Computed values

[optB88-vdW//r2SCAN+rVV10] bare Ru(0001) slab, reaction Mo(C6H6)2 → C12H11Mo* + H* (by C-H scission), 1.01 nm² cell (remark: not checked against measurements; a structure isn't fully relaxed): adsorbed-product state energy with respect to the isolated reactants (with annealing of the surface) = -3.29 eV